{"formula": "intermetallic RbKPd₄", "sg": "F4̄3m, #216", "xc": "r²SCAN", "mean atomic volume [Å^3/atom]": 20.6}
{"formula": "Sc₃RhS₆ (scandium rhodium sulfide)", "sg": "C2/c, #15", "xc": "G0W0 from r2SCAN, before the exciton", "calculated Eg (G0W0, no excitonic correction) [eV]": 2.32}